Calculated properties

Fe5Ga2B2 [Cmce]
functional: DFT-r2SCAN
DOS(E_F): 0.42 per eV per atom

Na2Hg2OsO6 [C2/m]
functional: DFT-r2SCAN
shortest Os–O bond length: 1.76 Å
shortest Hg–O bond length: 1.99 Å
shortest Na–O bond length: 2.31 Å

Hf3Au5 [P4/mmm]
functional: DFT-r2SCAN
total spin magnetic moment with spin-orbit coupling: 0.00 μB per formula unit

CaPd4Zn8 [I4/mmm]
functional: DFT-r2SCAN
⟨q_Bader⟩(Ca): 1.42 e
⟨q_Bader⟩(Pd): -0.71 e
⟨q_Bader⟩(Zn): 0.18 e

Na2NpTiS4 [P2/m]
functional: DFT-r2SCAN
electron effective mass along b: 1.1 m₀
electron effective mass along [100]: 2.3 m₀

α-Ta3Ge
functional: DFT-r2SCAN
V/N: 17 Å³/atom

RhPt3 [I4/mmm]
functional: DFT-r2SCAN
J_s: 0.40 T
spin polarization at E_F: 7 %

ZnV3O8 [P21/m]
functional: r2SCAN+U
magnetic moment per atom: 0.1 μB/atom

LaY3 [P63/mmc]
functional: DFT-r2SCAN
plasma energy ħω_p: 2.44 eV
root mean square (RMS) electron velocity on the Fermi surface: 3.01 ×10⁵ m/s
ρλ: 27.3 ×10⁻¹⁶ Ω m²
min. plasma freq.: 2.13 eV
largest intraband plasma frequency: 2.95 eV
resistivity scaling figure of merit ρλ for the best axis: 20.0 ×10⁻¹⁶ Ω m²

Ag2InAl [P4/mmm]
functional: DFT-r2SCAN
n(Al 3p) per atom summed over filled states: 2.5
centroid of the occupied Al 3p PDOS (E_F = 0): -3.95 eV

LaMg3Pd2 [P6/mmm]
functional: DFT-r2SCAN
bare conduction-electron plasma energy E_p: 3.81 eV
minimum unscreened ħω_p over polarizations: 3.23 eV
ħω of the lowest plasmon: 10.47 eV
negative of the ratio of the real to the imaginary part of the permittivity at 633 nm: 0.93
solar-weighted absorptance of an optically thick sample: 31 %
T_vis of a 10 nm film: 39 %

ScPtP [Pnma]
functional: DFT-r2SCAN
absorptive part of the interband relative permittivity at 3 eV: 16
absorptive part of the interband relative permittivity at 5 eV: 8.3

CsRhF6 [R-3]
functional: r2SCAN shifted to the HSE06 gap
n_∞: 1.73
electronic dielectric constant: 3.00
refractive index at 589 nm: 2.13
static electronic birefringence: 0.056
589 nm birefringence: 1.049
E_onset (direct absorption, α = 1/μm): 2.07 eV

Fe3AlGe [R-3m]
functional: DFT-r2SCAN
V/N: 14 Å³/atom

Cs4AtBr3 [Cmmm]
functional: r2SCAN+rVV10
formation energy relative to the convex hull: 54 meV atom⁻¹
volumetric mass density: 4.05 g/cc
E_form (SOC): -1.866 eV/atom

CaGe3Br8 [R-3m]
functional: r2SCAN+rVV10
average Bader volume per Ca atom: 13.4 Å^3
average Bader volume per Ge atom: 17.7 Å^3
average Bader volume per Br atom: 36.5 Å^3

Ba(N3)Cl [P21/m]
functional: DFT-r2SCAN
band-gap shift per unit pressure: -14.9 meV/GPa
calculated band-gap deformation potential dE_g/d ln V: 0.56 eV
calculated direct band gap deformation potential ∂E_g,dir/∂ln V: -0.02 eV
bulk modulus −V(∂P/∂V): 37.5 GPa

AuInZrTe3 [Cmcm]
functional: r2SCAN+rVV10
shortest Au–Te bond length: 2.71 Å
shortest Zr–Te bond length: 2.96 Å
shortest In–Te bond length: 3.34 Å

Nb6VRu5 [Cmmm]
functional: DFT-r2SCAN
DOS(E_F): 0.81 per eV per atom

Tl3Sc2CrTe6 [C2/m]
functional: r2SCAN+rVV10
n(Tl 6s) per atom summed over filled states: 1.9
centroid of the occupied Tl 6s PDOS (E_F = 0): -5.59 eV
n(Tl 6p) per atom summed over filled states: 1.1
n(Sc 3d) per atom summed over filled states: 1.7
centroid of the occupied Sc 3d PDOS (E_F = 0): -2.70 eV
n(Cr 3d) per atom summed over filled states: 4.8

Sr2LaWO6 [C2/m]
functional: r2SCAN+U
shortest W–O bond length: 1.93 Å
shortest La–O bond length: 2.35 Å
shortest Sr–O bond length: 2.54 Å

NaLiHfBr6 [P-31c]
functional: r2SCAN+rVV10
formation energy: -1.7 eV/atom

Sr3Pt2P4 [C2/m]
functional: DFT-r2SCAN
absorption cross section per particle volume (C_abs/V) for a small sphere immersed in water, 400 to 700 nm: 12 μm²/μm³
absorption cross section per particle volume (C_abs/V) for a small sphere immersed in water, 700 to 1350 nm: 7.7 μm²/μm³

CoU2F10·8H2O [P2_1/c]
functional: DFT-HSE06
largest absolute integrated magnetization in any Co atomic sphere: 2.66 μB
largest absolute integrated magnetization in any U atomic sphere: 1.68 μB

LiMnPu2O8 [Cmmm]
functional: r2SCAN+U
V/N: 12 Å³/atom

PaMo4O12 [I4/mmm]
functional: r2SCAN+U
J_s: 0.26 T
spin polarization at E_F: 100 %

Mg2Pd4GaSn [R-3m]
functional: DFT-r2SCAN
real permittivity ε′ at 633 nm: -7.5
absorptive part ε_2 of the complex permittivity for 633 nm light: 3.3

ZrNb4Mn5 [P4/mmm]
functional: DFT-r2SCAN
calculated VBM–CBM gap: 0.0 eV

ZnIn2TiO6 [R3]
functional: r2SCAN shifted to the HSE06 gap
n_∞: 2.10
electronic dielectric constant: 4.42
refractive index at 589 nm: 2.17
static electronic birefringence: 0.092
589 nm birefringence: 0.104
Abbe's number: 24

TiNbMnCo [P4mm]
functional: DFT-r2SCAN
n(Ti 3d) per atom summed over filled states: 2.9
centroid of the occupied Ti 3d PDOS (E_F = 0): -2.07 eV
n(Nb 4d) per atom summed over filled states: 4.4
centroid of the occupied Nb 4d PDOS (E_F = 0): -2.77 eV
n(Mn 3d) per atom summed over filled states: 6.0
centroid of the occupied Mn 3d PDOS (E_F = 0): -1.75 eV

CsAmNb2O7 [Pmc2_1]
functional: DFT-r2SCAN
formation energy relative to the convex hull: 15 meV atom⁻¹
cohesive energy of the solid: 6.21 eV/atom
volumetric mass density: 6.66 g/cc
E_form (SOC): -2.976 eV/atom

Zr2Cu [I4/mcm]
functional: DFT-r2SCAN
bare conduction-electron plasma energy E_p: 3.65 eV
minimum unscreened ħω_p over polarizations: 3.55 eV
ħω of the lowest plasmon: 16.02 eV
negative of the ratio of the real to the imaginary part of the permittivity at 633 nm: 0.51
solar-weighted absorptance of an optically thick sample: 34 %
T_vis of a 10 nm film: 26 %